DFT results

r2SCAN+rVV10 gives tricarbonyl(trimethylenemethane)ruthenium adsorbed on a full inhibitor layer of p-toluidine (bound by toluidine → C7H8N* + ½ H2; 1.9 per nm²), less one molecule per cell, on pristine Ru(0001) (surface cell area 1.57 nm²) (remark: not checked against measurements) a molecular adsorption energy (negative if bound) of -4.01 eV. HSE06-D3(BJ)//r2SCAN+rVV10 gives (1,3-cyclohexadiene)(p-cymene)ruthenium adsorbed on hydroxylated monoclinic ZrO₂(1̄11) facet bearing 4.5 bridging OH groups per square nanometer (surface cell area 1.33 nm²) (remark: not checked against measurements) a molecular adsorption energy (negative if bound) of -1.48 eV. rev-vdW-DF2//r2SCAN+rVV10 predicts that diethylzinc adsorbed on a full inhibitor layer of aniline (bound by aniline → C6H6N* + ½ H2; 4.5 per nm²), less one molecule per cell, on bare TiN(100) slab (surface cell area 1.78 nm²) (remark: not checked against measurements; its electronic state is in doubt) has a molecular adsorption energy (negative if bound) of -0.72 eV. r2SCAN+rVV10 gives bis(ethylcyclopentadienyl)ruthenium adsorbed on a full inhibitor layer of butanethiol (bound by BuSH + OH* → C4H9S* + H2O; 4.1 per nm²) on amorphous MoO3 with 4.1 OH per nm² (a model of molybdenum's native oxide) (1.46 nm² cell) (remark: not checked against measurements; one patch of a glass that a learned potential made) a molecular adsorption energy (negative if bound) of -0.91 eV. optB88-vdW//r2SCAN+rVV10 gives MoCl5 adsorbed on a full inhibitor layer of (dimethylamino)trimethylsilane (bound by SiMe3(NMe2) → SiC5H14N* + ½ H2; 1.9 per nm²), less one molecule per cell, on bare Cu(110) (1.08 nm² cell) (remark: not checked against measurements; the inhibitors move aside, over an unknown barrier) a molecular adsorption energy (negative if bound) of -4.10 eV. optB88-vdW//r2SCAN+rVV10 predicts that bis(ethylbenzene)molybdenum adsorbed on low-cristobalite SiO₂(101) carrying 4.9 surface-bound Cl per nm² (surface cell area 1.63 nm²) (remark: not checked against measurements) has a molecular adsorption energy (negative if bound) of -0.88 eV. r2SCAN+rVV10 gives Mo(CO)6 adsorbed on a full inhibitor layer of 3-hexyne (bound by hexyne → C6H9* + ½ H2; 3.3 per nm²), less one molecule per cell, on bare Mo(110) (1.54 nm² cell) (remark: not checked against measurements) a molecular adsorption energy (negative if bound) of -0.52 eV. rev-vdW-DF2//r2SCAN+rVV10 gives MoCl5 adsorbed on a full inhibitor layer of butanal (bound by butanal → C4H7O* + ½ H2; 5.4 per nm²) on bare Pt(111) (1.67 nm² cell) (remark: not checked against measurements; the adsorbed precursor is ionized, so this holds only at about one per cell; the reference layer relaxed to a lower form) a molecular adsorption energy (negative if bound) of -0.76 eV. rev-vdW-DF2//r2SCAN+rVV10 gives SiH3Cl adsorbed on Cl-terminated Si₀.₅Ge₀.₅(100)-(2×1) (one Cl per dimer atom) (surface cell area 1.22 nm²) (remark: not checked against measurements; one random arrangement of the alloy) a molecular adsorption energy (negative if bound) of -0.19 eV. HSE06-D3(BJ)//r2SCAN+rVV10 gives H2 adsorbed on amorphous WO3 with 4.1 OH per nm² (a model of tungsten's native oxide), carrying the product of O-H* + Ru(cymene)(chd) → O-Ru(chd)(cymene·H)* (1.46 nm² cell) (remark: not checked against measurements; one patch of a glass that a learned potential made) a molecular adsorption energy (negative if bound) of -0.09 eV. rev-vdW-DF2//r2SCAN+rVV10 gives MoO2Cl2 adsorbed on pristine Rh(111) (surface cell area 0.99 nm²) (remark: this method missed its lab check on desorption; its electronic state is in doubt; r2SCAN+rVV10's magnetism here may be an artefact) a molecular adsorption energy (negative if bound) of -1.80 eV. ωB97M-V//r2SCAN+rVV10 predicts that HfCl4 adsorbed on a full inhibitor layer of butanoic acid (bound by nPrCOOH + OH* → C4H7O2* + H2O; 5.0 per nm²) on amorphous HfO2 with 6.7 OH per nm² (1.19 nm² cell) (remark: not checked against measurements; one patch of a glass that a learned potential made) has a molecular adsorption energy (negative if bound) of -0.53 eV. optB88-vdW//r2SCAN+rVV10 predicts that HfCl4 adsorbed on a full inhibitor layer of phenol (bound by phenol → C6H5O* + ½ H2; 2.7 per nm²) on bare W(110) (1.48 nm² cell) (remark: not checked against measurements) has a molecular adsorption energy (negative if bound) of -0.92 eV. rev-vdW-DF2//r2SCAN+rVV10 gives HfCl4 adsorbed on a full inhibitor layer of (dimethylamino)trimethylsilane (bound by SiMe3(NMe2) + H* → SiC3H9* + C2H7N; 3.4 per nm²) on Si(100)-(2×1), with one OH and one H on each dimer, and every OH on the same side of the row (1.18 nm² cell) (remark: not checked against measurements) a molecular adsorption energy (negative if bound) of -0.28 eV. rev-vdW-DF2//r2SCAN+rVV10 gives MoCl5 adsorbed on F-terminated amorphous Al₂O₃ (7.2 F nm⁻²) (surface cell area 1.11 nm²) (remark: not checked against measurements; includes a rearrangement of the surface; one patch of a glass that a learned potential made; the adsorbed molecule has a nearly broken bond; the slab has a lower form) a molecular adsorption energy (negative if bound) of -1.39 eV. r2SCAN+rVV10 gives HfCl4 adsorbed on a full inhibitor layer of (3-aminopropyl)triethoxysilane (bound by APTES → SiC9H22NO3* + H*; 1.7 per nm²) on NH₂/NH-terminated amorphous Si₃N₄ (4.3 NH₂/nm², 4.3 NH/nm²) (surface cell area 1.16 nm²) (remark: not checked against measurements; one patch of a glass that a learned potential made; the reference layer relaxed to a lower form; the slab has a lower form) a molecular adsorption energy (negative if bound) of -1.85 eV. r2SCAN+rVV10 gives bis(ethylcyclopentadienyl)ruthenium adsorbed on a full inhibitor layer of aniline (bound by aniline → C6H6N* + H*; 2.7 per nm²), less one molecule per cell, on bare Pnma-NiSi(010) (b < a, c) (surface cell area 1.13 nm²) (remark: not checked against measurements; crowded by its periodic images; the slab has a lower form) a molecular adsorption energy (negative if bound) of -1.25 eV. r2SCAN+rVV10 predicts that H2O adsorbed on a full inhibitor layer of (dimethylamino)trimethylsilane (bound by SiMe3(NMe2) + H* → SiC3H9* + C2H7N; 2.5 per nm²) on disordered RuO₂ layer on Ru(0001), with 3.8 OH per nm² (a model of ruthenium's native oxide) (surface cell area 1.57 nm²) (remark: this method missed its lab check on layers' densities and losses; one patch of a glass that a learned potential made) has a molecular adsorption energy (negative if bound) of -0.95 eV. optB88-vdW//r2SCAN+rVV10 gives Mo(CO)6 adsorbed on CoSi₂(111) terminating in a Si-Co-Si sandwich layer, without adsorbates (surface cell area 1.10 nm²) (remark: not checked against measurements; a lower, reacted state exists; includes a rearrangement of the surface; the adsorbed molecule has a nearly broken bond) a molecular adsorption energy (negative if bound) of -0.25 eV. rev-vdW-DF2//r2SCAN+rVV10 gives MoCl5 adsorbed on a full inhibitor layer of butylphosphonic acid (bound by BuPO3H2 → PC4H10O3* + ½ H2; 5.4 per nm²), less one molecule per cell, on pristine Co(0001) (surface cell area 1.47 nm²) (remark: not checked against measurements; it binds more strongly between the inhibitors; the adsorbed precursor is ionized, so this holds only at about one per cell) a molecular adsorption energy (negative if bound) of -1.18 eV. optB88-vdW//r2SCAN+rVV10 predicts that H2 adsorbed on Cu2O(100) with 5.6 bridging OH per nm² (a model of copper's native oxide), carrying the product of Mo(C6H6)2 → C12H11Mo* + H* (by C-H scission) (surface cell area 1.43 nm²) (remark: not checked against measurements; the precursor's own reaction is doubtful) has a molecular adsorption energy (negative if bound) of -0.13 eV. r2SCAN+rVV10 gives bis(ethylcyclopentadienyl)ruthenium adsorbed on a full inhibitor layer of butylphosphonic acid (bound by BuPO3H2 → PC4H10O3* + H*; 2.8 per nm²) on OH-terminated wz-CoO(0001), 5.7 bridge-bonded OH per nm², a model for cobalt's native oxide (surface cell area 1.40 nm²) (remark: not checked against measurements) a molecular adsorption energy (negative if bound) of -0.99 eV. optB88-vdW//r2SCAN+rVV10 gives bis(ethylbenzene)molybdenum adsorbed on bare cubic TaN(100), distorted (1.54 nm² cell) (remark: not checked against measurements; a structure isn't fully relaxed; its electronic state is in doubt; the adsorbed molecule has a nearly broken bond; the ideal slab's distortion is peculiar to this cell) a molecular adsorption energy (negative if bound) of -1.47 eV.